{"formula": "tetragonal P42/nmc Hf0.5Zr0.5O2 with Sr substituting 3.12% of the cation sites and charge-compensating vacancies on 1.56% of the O sites", "case": "coherent with the (001) plane of the polar phase at 0% biaxial strain, in its own most stable orientation, one SQS supercell (Zr16Hf15SrO63)", "xc": "r²SCAN", "remark": "not checked against measurements; the tetragonal cell is distorted, and is tetragonal only on average", "mean optical permittivity": 4.81}
{"formula": "vacancy-compensated La-doped HfO2 (monoclinic, P21/c) with 6.25% La on cation sites and 1.56% vacancies on O sites", "case": "relaxed lattice parameters and positions (zero stress), one Hf30La2O63 SQS, no configurational averaging", "xc": "r2SCAN+rVV10", "remark": "not checked against measurements", "mean optical permittivity": 4.58}
{"formula": "La,Al-codoped t-Hf0.5Zr0.5O2 (P42/nmc) with 3.12% La and 3.12% Al on the cation sublattice and 1.56% of O sites vacant for charge compensation", "case": "relaxed lattice parameters and positions (zero stress), one Hf15Zr15LaAlO63 SQS, no configurational averaging", "xc": "LDA", "remark": "not checked against measurements; the tetragonal cell is distorted, and is tetragonal only on average; the cell is held, and may deform if free", "mean optical permittivity": 5.33}
{"formula": "Hf0.5Zr0.5O2:Y,Nb (12.5 and 12.5 cat%, respectively) in the monoclinic P21/c phase", "case": "relaxed lattice parameters and positions (zero stress), one Hf12Zr12Y4Nb4O64 SQS, no configurational averaging", "xc": "LDA", "remark": "not checked against measurements", "mean optical permittivity": 5.29}
{"formula": "polar orthorhombic (Pca21) ZrO2 with C on 6.25% of the cation sites", "case": "stress-free, one quasi-random Zr30C2O64 cell", "xc": "r²SCAN", "remark": "not checked against measurements", "mean optical permittivity": 4.87}
{"formula": "tetragonal P42/nmc HfO2 with Gd substituting 12.5% of the cation sites and charge-compensating vacancies on 3.12% of the O sites", "case": "coherent with the (001) plane of the polar phase at -2% biaxial strain, in its own most stable orientation, one SQS supercell (Hf28Gd4O62)", "xc": "r2SCAN+rVV10", "remark": "not checked against measurements; the tetragonal cell is distorted, and is tetragonal only on average", "mean optical permittivity": 4.67}
{"formula": "tetragonal P42/nmc Hf0.5Zr0.5O2 with Gd substituting 6.25% of the cation sites and charge-compensating vacancies on 1.56% of the O sites", "case": "coherent with the (111) plane of the polar phase at -2% biaxial strain, in its own most stable orientation, one SQS supercell (Hf15Zr15Gd2O63)", "xc": "LDA", "remark": "not checked against measurements; the tetragonal cell is distorted, and is tetragonal only on average", "mean optical permittivity": 5.27}
{"formula": "P21/c monoclinic phase of HfO2 with Sn dopants occupying 6.25% of cation sites", "case": "relaxed lattice parameters and positions (zero stress), one Hf30Sn2O64 SQS, no configurational averaging", "xc": "HSE06", "remark": "not checked against measurements", "mean optical permittivity": 4.26}
{"formula": "orthorhombic Pca2_1 ZrO2 with Y and Ce on 12.5% and 6.25% of the cation sites and compensating V_O on 3.12% of the O sites", "case": "relaxed lattice parameters and positions (zero stress), one Zr26Y4Ce2O62 SQS, no configurational averaging", "xc": "r2SCAN+rVV10", "remark": "not checked against measurements; the polar phase is strongly distorted", "mean optical permittivity": 5.01}
{"formula": "Ti-doped polar orthorhombic Hf0.5Zr0.5O2 (Pca2₁) with Ti on 3.12% of cation sites", "case": "relaxed lattice parameters and positions (zero stress), one Zr16Hf15TiO64 SQS, no configurational averaging", "xc": "PBEsol", "remark": "not checked against measurements", "mean optical permittivity": 5.41}
{"formula": "tetragonal (P42/nmc) HfO2 with N on 3.12% of the anion sites and F on 3.12% of the anion sites", "case": "stress-free, Hf32O60N2F2 cell", "xc": "HSE06", "remark": "not checked against measurements; the tetragonal cell is distorted, and is tetragonal only on average", "mean optical permittivity": 4.44}
{"formula": "ZrO2:La,Mo (6.25 and 3.12 cat%, respectively) in the monoclinic P21/c phase", "case": "relaxed lattice parameters and positions (zero stress), one Zr29La2MoO64 SQS, no configurational averaging", "xc": "r2SCAN+rVV10", "remark": "not checked against measurements", "mean optical permittivity": 5.00}